Calculated properties

Within a search for surface states (r2SCAN), ordered CdTe0.2S0.8 (I-4) (remark: may differ on a face or cut of like energy) is found to have a calculated part of the energy gap Eg taken up by surface states of 0.00 eV, a calculated extent of occupied surface states into the band gap of 0.00 eV and a calculated in-gap extent of unoccupied surface states below the bulk CBM of 0.00 eV.
chalcopyrite AgAlTe2 (face: (1 0 1)) was studied in a search for surface states (r2SCAN+rVV10), where its calculated part of the energy gap Eg taken up by surface states equals 0.00 eV, its calculated extent of occupied surface states into the band gap equals 0.00 eV and its calculated in-gap extent of unoccupied surface states below the bulk CBM equals 0.00 eV.
ThPtSn (F-43m) (face: (1 1 1)) was studied in a search for surface states (r2SCAN), where its calculated part of the energy gap Eg taken up by surface states equals 0.57 eV, its calculated extent of occupied surface states into the band gap equals 0.22 eV and its calculated in-gap extent of unoccupied surface states below the bulk CBM equals 0.35 eV.
chalcopyrite CuGaS2 (I-42d) (face: (1 1 0), atoms: as cut) was studied in a search for surface states (r2SCAN), where its calculated part of the energy gap Eg taken up by surface states equals 0.75 eV, its calculated extent of occupied surface states into the band gap equals 0.17 eV and its calculated in-gap extent of unoccupied surface states below the bulk CBM equals 0.58 eV.
Cd2PCl2 (P21/c) (face: (1 0 0)) was studied in a search for surface states (r2SCAN+rVV10), where its calculated part of the energy gap Eg taken up by surface states equals 0.44 eV, its calculated extent of occupied surface states into the band gap equals 0.35 eV and its calculated in-gap extent of unoccupied surface states below the bulk CBM equals 0.10 eV.
Within a search for surface states (r2SCAN), hexagonal YInO3 (P63cm) (face: (1 1 0), atoms: as cut) is found to have a calculated part of the energy gap Eg taken up by surface states of 0.94 eV, a calculated extent of occupied surface states into the band gap of 0.54 eV and a calculated in-gap extent of unoccupied surface states below the bulk CBM of 0.40 eV.
BiInS2 (P21/c) was studied in a search for surface states (r2SCAN) (remark: a narrow gap among heavy atoms, without spin-orbit coupling), where its calculated part of the energy gap Eg taken up by surface states equals 0.00 eV, its calculated extent of occupied surface states into the band gap equals 0.00 eV and its calculated in-gap extent of unoccupied surface states below the bulk CBM equals 0.00 eV.
Ga2GeTe (I-42d) (face: (1 1 0), atoms: as cut) was studied in a search for surface states (r2SCAN), where its calculated part of the energy gap Eg taken up by surface states equals 0.69 eV.
Within a search for surface states (r2SCAN), LuAlO3 (Pnma) (face: (1 2 1)) is found to have a calculated part of the energy gap Eg taken up by surface states of 2.44 eV, a calculated extent of occupied surface states into the band gap of 0.79 eV and a calculated in-gap extent of unoccupied surface states below the bulk CBM of 1.65 eV.
SrDyCuSe3 (Pnma) (face: (0 0 1)) was studied in a search for surface states (r2SCAN) (remark: 4f levels left out), where its calculated part of the energy gap Eg taken up by surface states equals 0.23 eV, its calculated extent of occupied surface states into the band gap equals 0.17 eV and its calculated in-gap extent of unoccupied surface states below the bulk CBM equals 0.06 eV.
Ag2Al2Te3Se (C2) (face: (1 1 -1)) was studied in a search for surface states (r2SCAN+rVV10) (remark: may differ on a face or cut of like energy), where its calculated part of the energy gap Eg taken up by surface states equals 0.00 eV, its calculated extent of occupied surface states into the band gap equals 0.00 eV and its calculated in-gap extent of unoccupied surface states below the bulk CBM equals 0.00 eV.
Within a search for surface states (r2SCAN+rVV10), Ag2ZnGeTe4 (I-4) (remark: may differ on a face or cut of like energy; a learned potential puts a cut that couldn't be used 0.06 J/m² lower; a narrow gap among heavy atoms, without spin-orbit coupling) is found to have a calculated part of the energy gap Eg taken up by surface states of 0.43 eV.
Ag2MgSnTe4 (I-4) (face: (1 0 2)) was studied in a search for surface states (r2SCAN+rVV10), where its calculated part of the energy gap Eg taken up by surface states equals 0.10 eV, its calculated extent of occupied surface states into the band gap equals 0.08 eV and its calculated in-gap extent of unoccupied surface states below the bulk CBM equals 0.02 eV.
B4C (Cm) (face: (0 1 0), atoms: as cut) was studied in a search for surface states (r2SCAN), where its calculated part of the energy gap Eg taken up by surface states equals 3.05 eV, its calculated extent of occupied surface states into the band gap equals 0.81 eV and its calculated in-gap extent of unoccupied surface states below the bulk CBM equals 2.25 eV.
Within a search for surface states (r2SCAN), LiNbO3-type MgSnO3 is found to have a calculated part of the energy gap Eg taken up by surface states of 1.45 eV, a calculated extent of occupied surface states into the band gap of 1.25 eV and a calculated in-gap extent of unoccupied surface states below the bulk CBM of 0.20 eV.
Within a search for surface states (r2SCAN+rVV10), AgCdInS3 (I-42d) (remark: may differ on a face or cut of like energy) is found to have a calculated part of the energy gap Eg taken up by surface states of 0.00 eV, a calculated extent of occupied surface states into the band gap of 0.00 eV and a calculated in-gap extent of unoccupied surface states below the bulk CBM of 0.00 eV.
Within a search for surface states (r2SCAN+rVV10), CdZn2Te3 (Cc) (face: (0 1 0), atoms: as cut) is found to have a calculated part of the energy gap Eg taken up by surface states of 0.29 eV, a calculated extent of occupied surface states into the band gap of 0.00 eV and a calculated in-gap extent of unoccupied surface states below the bulk CBM of 0.29 eV.
Ba4Nb2WO12 (R-3m) was studied in a search for surface states (r2SCAN), where its calculated part of the energy gap Eg taken up by surface states equals 0.06 eV, its calculated extent of occupied surface states into the band gap equals 0.06 eV and its calculated in-gap extent of unoccupied surface states below the bulk CBM equals 0.00 eV.
HfZr2N4 (Pnma) was studied in a search for surface states (r2SCAN) (remark: may differ on a face or cut of like energy), where its calculated part of the energy gap Eg taken up by surface states equals 0.00 eV, its calculated extent of occupied surface states into the band gap equals 0.00 eV and its calculated in-gap extent of unoccupied surface states below the bulk CBM equals 0.00 eV.
Within a search for surface states (r2SCAN), ScVO4 (Cmcm) (remark: may differ on a face or cut of like energy) is found to have a calculated part of the energy gap Eg taken up by surface states of 0.67 eV, a calculated extent of occupied surface states into the band gap of 0.67 eV and a calculated in-gap extent of unoccupied surface states below the bulk CBM of 0.00 eV.
Within a search for surface states (r2SCAN), Be2SnGeP4 (I-4) (face: (1 0 0)) (remark: may differ on a face or cut of like energy) is found to have a calculated part of the energy gap Eg taken up by surface states of 0.00 eV, a calculated extent of occupied surface states into the band gap of 0.00 eV and a calculated in-gap extent of unoccupied surface states below the bulk CBM of 0.00 eV.
Within a search for surface states (r2SCAN), LaZn2PN4 (I-42m) (face: (1 0 2)) is found to have a calculated part of the energy gap Eg taken up by surface states of 0.28 eV, a calculated extent of occupied surface states into the band gap of 0.10 eV and a calculated in-gap extent of unoccupied surface states below the bulk CBM of 0.18 eV.
pseudobrookite Fe2TiO5 (face: (0 1 1)) was studied in a search for surface states (r2SCAN+U+rVV10), where its calculated part of the energy gap Eg taken up by surface states equals 0.17 eV, its calculated extent of occupied surface states into the band gap equals 0.14 eV and its calculated in-gap extent of unoccupied surface states below the bulk CBM equals 0.03 eV.
Zn2Ge2AsP3 (C2) (face: (1 1 -1), atoms: as cut) was studied in a search for surface states (r2SCAN), where its calculated part of the energy gap Eg taken up by surface states equals 1.34 eV.